formula & space group & method & incompressibility [GPa] \\
\hline
Ba3ZrHf2O9 & #164 & MACE-MPA-0 (machine-learned potential) & 156 \\
Zn4SSe2Te & #39 & Stillinger-Weber (force field) & 76 \\
Al2PAs & #9 & GFN1-xTB (tight binding) & 69 \\
FeCoB2 & #119 & MACE-MPA-0 (machine-learned potential) & 242 \\
TlGaF4 & #119 & PET-MAD-S 1.6 (machine-learned potential) & 27 \\
Al2InGaO6 & R3 & MACE-MPA-0+D3(BJ) (machine-learned potential) & 207 \\
Cs2Sc2SO3 & #166 & DFT (LDA) & 55 \\
SrNbAsO6 & #149 & MACE-MPA-0 (machine-learned potential) & 93 \\